Simulation summary

Formula, Space group, System, Functional, Remark, Result
short-circuited TiN(111)/wz-Al0.67Sc0.33N(0001)/TiN(111) heterostructure with each electrode terminated by its Ti plane, -, "ordered-alloy slab of 10 cation planes, minority cations forming zigzag chains, NaCl-structure TiN strained to fit the slab, abrupt single-domain approximation, interface where the polarization points into the slab", r²SCAN+rVV10, not checked against measurements; the electrode is strained by up to 5.6%, areal density of contacts from the film's Sc to the electrode's Ti 14.5 per nm²; shortest length of contacts from the film's Sc to the electrode's Ti 2.69 Å; mean length of contacts from the film's Sc to the electrode's Ti 3.18 Å
Ta in place of Li at the 180° domain wall on (11-20) in R3c LiTaO3, -, "the Y wall, charge +4, defect at (0.25, 0.25, 0.25) of the non-polar parent's rhombohedral cell, one defect per 81 Å² of wall", r²SCAN+rVV10, "not checked against measurements; the periodic cell distorts the wall's potential step; uncorrected for its images' field, which can attract the wall", binding energy to the wall (positive if they attract) 0.042 eV; size of its energy difference between the two domains 0.000 eV
silicon in place of carbon close to where SiO2 meets the polar surfaces of the 4H polytype of SiC, -, "z = 0.4 Å on the 4H-SiC side of interface 2 (C-face (000-1) 4H-SiC against SiO2), bonded to 4 Si atoms", r²SCAN, one site in one model; one charge is only metastable; the same calculation in HSE06 missed its lab check, transition level above valence band of 4H-SiC (0/-1) 4.13 eV
a-InGaO (In:Ga = 1:1), -, "O atom (bonded to 1 In and 2 Ga; 2.67 Å from the defect) at an O vacancy holding one H (charge -1; as H on metal; the missing O was bonded to 1 In and 2 Ga; nearest metals Ga at 1.9 Å, Ga at 2.1 Å, In at 2.2 Å, In at 3.5 Å and Ga at 3.7 Å)", r²SCAN, "such values missed their lab check; a learned potential made the glass; metals trap two of the electrons, and in HSE06 such forms are almost never as stable as charge +1", quadrupole coupling C_Q of ¹⁷O 4.42 MHz; field-gradient asymmetry η 0.37
H at an interstitial site in amorphous In-Ga-Zn oxide (In:Ga:Zn = 10:1:1 at. ratio), -, "In-bound H in charge state -1, bond length 1.79 Å, min. H···O separation 2.51 Å", r²SCAN, a learned potential made the glass; this method's wavenumbers just missed their lab check, highest harmonic wavenumber of H 1471 cm-1; Bader charge of H -0.40 e
"Si(100)-(2×1) with every dimer capped by one OH and one H, the OH groups aligned on one side of the row", -, "C atom (in C5H9N2, which has no bond to the surface; bonded to H and 2 N) of reacted 1,3-dimethylimidazol-2-ylidene (turned into C5H9N2 (with H from the slab, with no bond to the surface)), surface coverage 0.85 nm⁻²", r²SCAN ΔSCF on r²SCAN+rVV10 geometries, "other products may be lower; less sure, as electrons probably drifted into a level that the hole pulls down", "core-level C 1s binding energy (from the vacuum level of the adsorbate-free surface, calibrated to one measured line) 291.92 eV"
bare NiAl(110), -, "surface Al atom (bonded to 6 Ni and 4 Al, and to Cl of the adsorbate; 0.1 Å above the adsorbate-free surface's top heavy atom; one of 3 alike) beside reacted GeCl4 (split into Cl3Ge (on Al and Ni) and Cl (on Al and Ni)), coverage 1.08 per nm²", r²SCAN on r²SCAN+rVV10 geometries, other products may be lower, "Bader charge of Al (ground state) 1.68 e; Bader charge of Al (with the core hole, counting its charge) 0.18 e; range of the initial-state Al 2p3/2 shifts over the like atoms (highest less lowest) 0.05 eV"
gaseous SnCl2(NMe3), -, name: dichloro(trimethylamine)tin, ωB97M-V//ωB97X-D3(BJ), not checked against measurements, vertical ionization energy 8.82 eV; adiabatic ionization energy 8.35 eV; adiabatic electron affinity (the anion is in loosely held pieces) 0.67 eV; anion vertical detachment energy (the anion is in loosely held pieces) 1.91 eV
W2N, I41/amd, "H randomly substituted for N, 9% of N sites, equivalent to 3.1 per 100 total lattice sites, no thermal vibrations, isotropic average", r²SCAN + Kubo-Greenwood on PBEsol geometries, not checked against measurements, residual resistivity 35.8 μΩ cm; residual resistivity per defect concentration 11 μΩ cm per % of sites
Ir, Fm-3m, "freestanding (111) thin film (t = 1.11 nm), slab of 5 atomic layers, ordered O adlayer (7.8 atoms/nm²) on the top surface", RPBE on rescaled r²SCAN geometries, this method missed its lab check on elements' work functions, work function (mean of the top and bottom faces) 5.59 eV
amorphous In-Ga-Zn oxide (In:Ga:Zn = 1:3:6), -, "O atom (bonded to 1 Ga and 2 Zn at 1.83 to 1.92 Å), defect-free, quenched sample 1", r²SCAN with semicore states, such values missed their lab check; a learned potential made the glass, quadrupole coupling C_Q of ¹⁷O 4.42 MHz
"(0001)-oriented α-Al2O3 with a hydroxylated surface, 15.3 bridge-bonded OH per nm²", -, "reaction O-H* + AlBr3 → O-AlBr2* + HBr (first ligand exchange), 1.37 nm² surface cell", transition-state theory on rev-vdW-DF2//r²SCAN+rVV10, r2SCAN+rVV10 missed its lab check on barriers; the products lie above the transition state, "log10 of the rate constant of crossing the barrier in s⁻¹ (from the adsorbed state, 100 °C) 0.3; log10 of the rate constant of crossing the barrier in s⁻¹ (from the adsorbed state, 200 °C) 3.0; log10 of the rate constant of crossing the barrier in s⁻¹ (from the adsorbed state, 300 °C) 4.8; log10 of the rate constant of crossing the barrier in s⁻¹ (from the adsorbed state, 400 °C) 6.1"
β-Si3N4, -, "substitutional hafnium impurity at the silicon site, most stable geometry for each charge state", r²SCAN, the supercell may bias an open shell's anisotropy; not checked against measurements, "slope of the formation energy with tensile biaxial strain in the (001) plane (charge -1, Fermi level at the valence band top) -273 meV/%; slope of the formation energy with tensile strain under uniaxial stress along [100] (charge -1, Fermi level at the valence band top, minimum over orientations) -166 meV/%; slope of the formation energy with tensile strain under uniaxial stress along [100] (charge -1, Fermi level at the valence band top, maximum over orientations) -27 meV/%"
a-InGaZnO4, -, "Ga atom (bonded to 4 O; 2.89 Å from the defect) at an O vacancy (charge +2; the missing O was bonded to 2 In, 1 Ga and 1 Zn; nearest metals In at 2.3 Å, In at 2.3 Å, Zn at 2.5 Å, Ga at 2.9 Å and Ga at 3.2 Å)", r²SCAN, "not checked against measurements; a learned potential made the glass; without the cell's charged background, about 0.2 eV higher per unit of positive charge; with the core hole its sign may differ", initial-state Ga 1s binding-energy shift (relative to its element's mean in the defect-free film) 0.35 eV; initial-state Ga 1s binding-energy shift (relative to the same atom without the defect) 0.45 eV
"clean silicon-terminated germanium (001) surface, 2×1", -, "reaction Ge2H6(g) → GeH3* + GeH3* (dissociative adsorption; the two halves go to facing atoms of two dimer rows) at whichever two nearby dimer atoms give the lowest path (bare Si and bare Si), 2.56 nm² surface cell", r²SCAN+rVV10, "a state with two lone dangling bonds may have a lower, spin-polarized form", length of the new Ge-Si bond in the product (shorter of two) 2.38 Å; length of the new Ge-Si bond in the product (longer of two) 2.38 Å
reaction AlH3(N(CH3)3)* → AlH3* + N(CH3)3* on Al-terminated RuAl(100) precovered with 14.9 Al per nm², -, surface cell area 1.07 nm², RPBE//rev-vdW-DF2, "the barrier may be far too high, as the path may not begin at the reactant's lowest pose; the layer is metastable; only an estimate, as no saddle converged", "energy of the transition state relative to the gas-phase reactant 0.15 eV; energy of the transition state less that on the clean surface, both relative to the gas 0.81 eV"